First-principles data

We ran scattering in proportion to the density of states in r²SCAN with spin-orbit coupling on Cu$_2$SiS$_3$ (space group Imm2) (temperature: 600) and found that its thermoelectric power of the undoped compound at 600 K, with relaxation time inversely proportional to the density of states is -297 μV K⁻¹.
When TaNiPt (space group I4mm) is calculated with r²SCAN, the average volume per atom is 14.6 Å³/atom.
We ran at 0 K, r²SCAN on potassium strontium carbonate fluoride (space group P$\bar{6}$m2) and found that its largest linear electro-optic coefficient at constant strain is 4.88 pm/V, its maximum clamped EO figure of merit n³r/ε$_r$ (ε$_r$ in the field direction) is 1.34 pm/V and its clamped (n³r)_max is 17.7 pm/V.
When Ba$_4$(O$_2$)Br$_6$ (space group P6$_3$mc) is calculated with r²SCAN+rVV10, the magnetic moment is 0.00 μ_B/atom.
When ZnGeTe$_5$ (space group I$\bar{4}$) is calculated with HSE, the calculated minimum direct energy gap is 1.17 eV.
We ran r²SCAN on Sn2SiSe4 (space group Pc) and found that its conduction-band effective mass is 0.82 m_0.
We ran r²SCAN on Sc2Se3 (space group R-3) and found that its ρ$_{calc}$ is 4.43 g/cm3, its E$_{compound}$ − E$_{competing}$ phases is 33 meV per atom and its cohesive energy (E$_{coh}$) is 5.06 eV per atom. As measured, Sc2Se3 (Fddd) has a cohesive energy of 4.91 eV per atom (heats of formation). As measured, Sc2Se3 (Sc2S3 type, orthorhombic, Fddd) has a density of 4.55 g/cm³ (298 K).
We ran anisotropic Eliashberg theory in PBEsol on ScIr$_2$Si$_2$ (space group I4/mmm) and found that its critical temperature within the anisotropic Migdal–Eliashberg formalism is 0.2 K.
When YTc$_2$Si$_2$ (space group I4/mmm) is calculated with r²SCAN (remark: the magnetic order is undecided), the magnetic moment is 0.10 μ_B/atom.
We ran r²SCAN+rVV10 on KSnH$_3$ (space group R3m) and found that its ρ$_{calc}$ is 2.54 g/cm3, its E$_{compound}$ − E$_{competing}$ phases is 99 meV per atom and its cohesive energy (E$_{coh}$) is 2.35 eV per atom.
When Ga$_2$GeTe (space group Pmc2$_1$) is calculated with HSE, the calculated minimum direct energy gap is 1.05 eV.
When Ba$_2$CaLaSb$_3$ (space group P3c1) (temperature: 300) is calculated with Boltzmann equation in r²SCAN+rVV10, the directionally averaged lattice thermal conductivity κ$_L$ at 300 K from the r2SCAN phonon BTE is 0.68 W/mK, the lattice contribution to the thermal conductivity along the least conducting axis at 300 K, calculated by solving the BTE with the r²SCAN functional is 0.55 W/mK, the max-to-min anisotropy ratio of the phonon thermal conductivity at 300 K from r²SCAN BTE calculations is 1.71, the mode-averaged phonon linewidth normalized by frequency at 300 K in r2SCAN with van der Waals corrections is 2.1 % and the wave-like tunneling fraction of the lattice thermal conductivity at 300 K from r2SCAN with van der Waals corrections is 32 %.
When La$_3$AlB (space group Pm$\bar{3}$m) is calculated with r²SCAN, the ρ$_{calc}$ is 5.03 g/cm3, the E$_{compound}$ − E$_{competing}$ phases is 279 meV per atom, the cohesive energy (E$_{coh}$) is 4.40 eV per atom and the Fermi-level density of states is 1.03 per eV per atom.
When K3H (space group P-3m1) is calculated with phonons alone in PBEsol, at 300 K, the electron mean free path at 300 K is 19.1 nm.
We ran r²SCAN+rVV10 on NaAuBi (space group F$\bar{4}$3m) and found that its formation energy from the elements is -0.27 eV per atom.
When CaZnSi2 (space group Cmcm) is calculated with isotropic Eliashberg theory in PBEsol, the isotropic Eliashberg T$_c$ is 1.7 K.